First-principles data

According to r²SCAN+rVV10, NiS<sub>5</sub>TiY (C2/m) has a largest atomic moment of 1.16 μB, a magnetisation of 0.01 T and a size of the spin polarisation at Fermi level of 34 %.